First-principles data

Within PBEsol, a sheet of MoSSe (+2% biaxial strain in its plane) is found to have a calculated VBM–CBM gap of 1.38 eV.

GePb$_2$Se$_3$ (#164) ((10-10) biaxial strain, ε = +1%) was studied in PBE, where its calculated VBM–CBM gap equals 0.00 eV.

Within PBE, CoO$_2$Zn (#156) (P3m1-ordered, unlike-pair fraction 33%) is found to have a calculated VBM–CBM gap of 0.00 eV.

calcite-type vanadium borate was studied in optB88-vdW, where its calculated VBM–CBM gap equals 0.00 eV.

Within revTPSS, IrRu$_3$ (#25) is found to have a calculated VBM–CBM gap of 0.00 eV.

AsIn$_4$N$_3$ (#8) was studied in HSE03, where its calculated VBM–CBM gap equals 0.00 eV.

BiO$_2$SbTe$_2$ (#65) was studied in LDA, where its calculated VBM–CBM gap equals 0.00 eV.

O$_6$PbSr$_2$Ti (#38) was studied in r2SCAN, where its calculated VBM–CBM gap equals 1.23 eV.